First-principles data

compound  system  method  Si-F distance at the transition state (a bond that the reaction forms) [Å]  O-H distance at the transition state (a bond that the reaction forms) [Å]  scissile F–H bond length in the transition structure [angstrom]  scissile Si–O bond length in the transition structure [angstrom]  lower limit on the imaginary-mode frequency νi at the saddle point [cm⁻¹]
α-cristobalite SiO2(101) slab terminated with Cl at an areal density of 4.9 nm⁻²  etch step (*O)3SiCl + HF(g) → (*O)2SiClF + *OH (HF breaking the Si-O back bond), cell area 1.63 nm²  r2SCAN+rVV10  1.87  1.12  1.25  1.78  594